Computed values

At the DD-PBE0 on HSE06 geometries level, a complex of an interstitial lithium atom and calcium at the hafnium position (Li$_\text{i}$–Ca$_\text{Hf}$) in baddeleyite-type HfO$_{2}$ (charge 0, spin 1/2, about C1 symmetry, nucleus: Hf with 7 O at 2.05 to 2.24 Å, 2.12 Å from the atom with the most spin) (remark: this charge is never the stable one; the isotropic part lacks core polarization) shows a Hf-177 isotropic HFCC of -14.8 MHz and a dipolar ¹⁷⁷Hf hyperfine coupling constant T (A∥ = a$_{iso}$ + 2T) of -0.56 MHz.
At the r²SCAN on HSE06 geometries level, a complex of an interstitial hydrogen atom and gallium at the hafnium position (H$_\text{i}$–Ga$_\text{Hf}$) in HfZrO$_{4}$ (Pc, monoclinic) (polar orthorhombic phase, Hf and Zr in alternate (001) planes, charge +1, spin 1/2, about C1 symmetry, nucleus: Hf with 7 O at 2.02 to 2.23 Å, 2.02 Å from the atom with the most spin) (remark: a lower, rearranged state exists; the isotropic part lacks core polarization) shows a Hf-177 isotropic HFCC of -24.2 MHz and a dipolar ¹⁷⁷Hf hyperfine coupling constant T (A∥ = a$_{iso}$ + 2T) of 0.56 MHz.